First-principles data

Within DFT (r2SCAN), a Se substitutional on S in PtRh2S4 in I4_1/amd (site fraction 1/16) is found to have a lattice constant a of 7.049 Å, a lattice constant c of 9.751 Å, a mean distance from the doped site to its 4 nearest neighbours of 2.451 Å and a change in volume per atom of 0.955 %.

Zn7S5Se2 in Imm2 was studied in hybrid DFT (HSE06), where its lattice constant a equals 3.892 Å, its lattice constant b equals 27.25 Å and its lattice constant c equals 5.499 Å.

InGaF6 in R-3 was studied in DFT (r2SCAN), where its lattice constant a equals 5.103 Å and its lattice constant c equals 13.81 Å.

Within DFT (r2SCAN), Zn4S2SeTe in P-4m2 is found to have a lattice constant a of 4.001 Å and a lattice constant c of 11.22 Å.

HfCrAl4 in Pmma was studied in DFT (r2SCAN), where its lattice constant a equals 7.604 Å, its lattice constant b equals 3.966 Å and its lattice constant c equals 6.578 Å.

Within DFT-PBEsol, Cr2TiZr2N5 in R3m (remark: not the ground state) is found to have a lattice constant a of 3.096 Å and a lattice constant c of 35.74 Å.

A Cd substitutional on Y in Y2BiO2 in I4/mmm (Cd doping level: 10%) was studied in DFT (r2SCAN), where its lattice constant a equals 3.858 Å, its lattice constant c equals 13.76 Å, its mean distance from the doped site to its 4 nearest neighbours equals 2.361 Å and its change in volume per atom equals 1.431 %.

A Co substitutional on Ni in Ti4NiCu in P4/mmm (site fraction 1/4) was studied in DFT (r2SCAN), where its lattice constant a equals 2.961 Å, its lattice constant c equals 10.12 Å, its mean distance from the doped site to its 8 nearest neighbours equals 2.581 Å and its change in volume per atom equals -0.296 %.

An I substitutional on Te (site 2 of 3) in WMo3Se5Te3 in Pm (site fraction 1/6) was studied in r2SCAN+D3(BJ), where its lattice constant a equals 5.857 Å, its lattice constant b equals 3.387 Å, its lattice constant c equals 13.45 Å, its mean distance from the doped site to its 3 nearest neighbours equals 2.778 Å and its change in volume per atom equals -0.183 %.

An Ag substitutional on Hg in stannite-type Cu2HgGeS4 (site fraction 1/4) was studied in DFT (r2SCAN), where its lattice constant a equals 5.494 Å, its lattice constant c equals 10.47 Å, its mean distance from the doped site to its 4 nearest neighbours equals 2.515 Å and its change in volume per atom equals -0.694 %.

A two-dimensional structure of germanium diarsenide (GeAs2) was studied in hybrid DFT (HSE06), where its lattice constant a equals 3.707 Å, its lattice constant b equals 10.72 Å and its height between the outermost atoms equals 5.982 Å.

Within DFT (r2SCAN), a Sb substitutional on Te (site 6 of 8) in Cd3Zn5Te8 in Cm (site fraction 1/24) is found to have a lattice constant a of 7.653 Å, a lattice constant b of 4.420 Å, a lattice constant c of 29.38 Å, a mean distance from the doped site to its 4 nearest neighbours of 2.703 Å and a change in volume per atom of -0.178 %.

HfPtS2Se2 in P3m1 was studied in r2SCAN+D3(BJ), where its lattice constant a equals 3.654 Å and its lattice constant c equals 11.39 Å.

Within DFT (r2SCAN), a Cd substitutional on Ag in SrMg4AgZn2 in R-3m (Cd doping level: 14.3%) is found to have a lattice constant a of 4.654 Å, a lattice constant c of 29.60 Å, a mean distance from the doped site to its 8 nearest neighbours of 2.887 Å and a change in volume per atom of 0.719 %.

Ir5Rh4Co in P4/mmm was studied in DFT (r2SCAN), where its lattice constant a equals 2.697 Å and its lattice constant c equals 18.82 Å.

A Bi substitutional on Al (site 1 of 2) in D022 vanadium trialuminide in I4/mmm (site fraction 1/27) was studied in DFT (r2SCAN), where its lattice constant a equals 3.776 Å, its lattice constant c equals 8.306 Å, its mean distance from the doped site to its 12 nearest neighbours equals 2.840 Å and its change in volume per atom equals 2.514 %.

A Pd substitutional on Cu in Hf3Cu2Al7 in C2/m (site fraction 1/6) was studied in DFT (r2SCAN), where its lattice constant a equals 9.076 Å, its lattice constant b equals 5.242 Å, its lattice constant c equals 8.680 Å, its mean distance from the doped site to its 6 nearest neighbours equals 2.516 Å and its change in volume per atom equals 0.486 %.

Within DFT (r2SCAN), a Ta substitutional on Hf in CaHfIr in P4/nmm (site fraction 1/8) is found to have a lattice constant a of 4.503 Å, a lattice constant c of 7.192 Å, a mean distance from the doped site to its 4 nearest neighbours of 2.565 Å and a change in volume per atom of -0.475 %.

Within DFT (r2SCAN), Sn substituting for Al (7-fold site) in SrCu2Al3 in Cmcm (1 in 12) is found to have a lattice constant a of 10.57 Å, a lattice constant b of 8.180 Å, a lattice constant c of 5.165 Å, a mean distance from the doped site to its 7 nearest neighbours of 2.756 Å and a change in volume per atom of 1.762 %.

Within DFT-PBEsol, a Rh substitutional on Ir in Ti2CrIr in Fm-3m (site fraction 1/8) is found to have a lattice constant a of 6.060 Å, a mean distance from the doped site to its 8 nearest neighbours of 2.624 Å and a change in volume per atom of -0.078 %.

Within DFT (r2SCAN), Zr substituting for Ta in Ta2GaC MAX phase in P63/mmc (1 in 16) is found to have a lattice constant a of 3.117 Å, a lattice constant c of 13.60 Å, a mean distance from the doped site to its 3 nearest neighbours of 2.265 Å and a change in volume per atom of 0.981 %.

IrPTe in P2_13 was studied in DFT (r2SCAN), where its lattice constant a equals 6.063 Å.

Within DFT (r2SCAN), Mg8Pt2Bi3 in Cmmm is found to have a lattice constant a of 9.068 Å, a lattice constant b of 14.98 Å and a lattice constant c of 4.556 Å.

Within DFT-PBEsol, a (101) slab of Ta5W4Zn (thickness ≈ 13 Å, indexed as {510} in the underlying cubic cell) is found to have a lattice constant a of 3.235 Å, a lattice constant b of 15.97 Å, a mean distance to the nearest neighbour of 2.700 Å and a height between the outermost atoms of 11.60 Å.